Formula	Space group	System	Method	Remark	E_vac − EF [eV]
monoclinic ZrHfSi2	P2_1/m	(100) slab, d_slab = 10.6 Å	vdW-DF	-	3.44
T′-CuLa2O4	-	(100) slab, d_slab = 4.0 Å	DFT-PBEsol	-	4.49
tetragonal FeTi2Hf	P4/mmm	(110) slab, d_slab = 6.3 Å	DFT (LDA)	doubtful	4.34
cubic GaPdLi2	F-43m	(110) slab, d_slab = 10.6 Å	DFT (LDA)	-	3.93